{"formula": "Bi3AsS3", "sg": "P21/m", "xc": "r²SCAN+rVV10", "remark": "has imaginary modes", "most imaginary phonon frequency [cm-1]": -46, "highest phonon frequency [cm-1]": 310}
{"formula": "CaAu2SnS4", "sg": "I222", "case": "electron transport", "xc": "r²SCAN+SOC", "Seebeck coefficient at 900 K (doping 1e+18 per cm³) [μV/K]": -552, "Seebeck coefficient at 900 K (doping 1e+19 per cm³) [μV/K]": -356, "Seebeck coefficient at 900 K (doping 1e+20 per cm³) [μV/K]": -172, "Seebeck coefficient at 900 K (doping 1e+21 per cm³) [μV/K]": -55}
{"formula": "Ca2Pt3O8", "sg": "R-3m", "case": "at 600 K", "xc": "DFT (r2SCAN)", "median speed (heat carriers along the best direction) [km/s]": 2.3, "median lifetime (heat carriers along the best direction) [ps]": 13}
{"formula": "IrSbS", "sg": "Pca2_1", "case": "valence-band holes", "xc": "r²SCAN+SOC", "remark": "The undoped crystal's own electrons and holes change the coefficient by 10 μV/K or more up to 10¹⁸ per cm³ at 900 K, and the second set's often at heavier doping and lower temperature too. Those values hang on the gap, and on giving electrons and holes the same relaxation time. r2SCAN usually makes a gap too narrow. HSE06 gives these bands a gap of 1.79 eV", "Seebeck coefficient at 600 K (doping 1e+18 per cm³) [μV/K]": 748, "Seebeck coefficient at 600 K (doping 1e+19 per cm³) [μV/K]": 550, "Seebeck coefficient at 600 K (doping 1e+20 per cm³) [μV/K]": 353, "Seebeck coefficient at 600 K (doping 1e+21 per cm³) [μV/K]": 167}
{"formula": "HfSiS", "sg": "P4/nmm", "xc": "DFT (r2SCAN)", "states at Fermi level with spin-orbit coupling [per eV per atom]": 0.11, "cohesive energy with spin-orbit coupling [eV/atom]": 5.79}
{"formula": "Al2Si4O10(O2)", "sg": "P-1", "xc": "r²SCAN and r²SCAN+rVV10", "static dielectric constant": 4.7}
{"formula": "Ag2CdGeS4", "sg": "Pmn21", "xc": "DFT (r2SCAN)", "refractive indices for light polarised (along a)": 2.460, "refractive indices for light polarised (along b)": 2.512, "refractive indices for light polarised (along c)": 2.549}
{"formula": "GaAl3O6", "sg": "P-1", "xc": "DFT (r2SCAN)", "mean linear thermal expansion (1300 K) [ppm/K]": 7.3}